Within B3PW91, stillwellite-type lead borophosphate (ε_biax = -1.2% in the (10-10) plane) is found to have an onset energy of strong light absorption (abs. coeff. 10/μm) of 6.783 eV, a power reflection coefficient at 589 nm of 8.189 %, an index of refraction at 589 nm of 1.802, an extinction coefficient κ (λ = 589 nm) of 0.000, an index of refraction at 193 nm of 2.219 and an extinction coefficient κ (λ = 193 nm) of 0.000.

Within TASK, As2SeO6 [No. 68] is found to have an onset energy of strong light absorption (abs. coeff. 10/μm) of 3.331 eV, a power reflection coefficient at 589 nm of 19.83 %, an index of refraction at 589 nm of 2.606, an extinction coefficient κ (λ = 589 nm) of 0.009, an index of refraction at 193 nm of 2.377 and an extinction coefficient κ (λ = 193 nm) of 1.635.

Nb2TiCaO8 [No. 119] was studied in HSE06, where its onset energy of strong light absorption (abs. coeff. 10/μm) equals 4.355 eV, its power reflection coefficient at 589 nm equals 13.43 %, its index of refraction at 589 nm equals 2.157, its extinction coefficient κ (λ = 589 nm) equals 0.000, its index of refraction at 193 nm equals 2.387 and its extinction coefficient κ (λ = 193 nm) equals 0.595.

CaSbO3 [No. 148] (sheared by +4.5% between the [11-20] and [0001] axes) was studied in PBE0, where its onset energy of strong light absorption (abs. coeff. 10/μm) equals 3.820 eV, its power reflection coefficient at 589 nm equals 13.85 %, its index of refraction at 589 nm equals 2.186, its extinction coefficient κ (λ = 589 nm) equals 0.000, its index of refraction at 193 nm equals 2.444 and its extinction coefficient κ (λ = 193 nm) equals 0.613.